First-principles data

Within r2SCAN meta-GGA, a nanosheet of GeBi2Te4 (biaxially strained in plane by +2%) (remark: doubtful) is found to have an ionization energy of 5.50 eV.
Within PET-OMAD-S (machine-learned potential), Zn3GeSSe2Te in Pm, No. 6 is found to have an energy of formation of -0.45 eV/atom.
Within r2SCAN meta-GGA, hexagonal La2O3 in P-3m1 is found to have an elastic constant C33 of 133.8 GPa and an elastic constant C44 of 63.79 GPa.
A nanosheet of SnPbSSe was studied in DFT-LDA, where its hole mass (harmonic mean over directions) equals 0.187 m_e.
Within DFT (PBE), ordered InSb0.5As0.5 in P-4m2, No. 115 (ordering with P-4m2 symmetry, 67% of pairs unlike) is found to have a density of 5.417 g/cm³ and a mean distance to the nearest neighbour of 2.740 Å.
Rb2NaFeF6 elpasolite was studied in MACE-MPA-0 (machine-learned potential), where its lowest optical phonon at the zone centre (negative if imaginary) equals 70.49 cm⁻¹.
C15 LaRh2 was studied in DFT (PBEsol), where its computed band gap equals 0.00 eV. In the lab, it shows a band gap of 0 eV (a metal, no gap).
TaNbC in P3m1, No. 156 (uniaxial [1-100] strain of +1%) was studied in DFT (PBEsol), where its volume equals 13.8 Å³/atom.
wurtzite AlN in P63mc was studied in PET-OMAD-S+D3(BJ) (machine-learned potential), where its lowest optical phonon at the zone centre (negative if imaginary) equals 225.1 cm⁻¹.
Within PET-MAD-S 1.6 (machine-learned potential), RbNaLi2O2 in Pmn21, No. 31 (uniaxial [001] strain of +1.2%) is found to have a volume of 15.7 Å³/atom.
Within rSCAN, SnGe in F-43m (remark: doubtful) is found to have a density of states within about 0.2 eV of the Fermi level of 0.014 states/eV per atom.
K3MoBr6 in Fm-3m, No. 225 was studied in HSE06@PBE, where its net moment equals 0.30 μB/atom.